Calculated properties

formula, symmetry, case, theory, remark, total spin magnetic moment of the cell [μ_B]
Y4Al4O11, "Pm, #6", "Ca-for-Y substitution (Ca_{Y}) (site 1 of 4), 1 in 8", r2SCAN+D3(BJ), doubtful, 1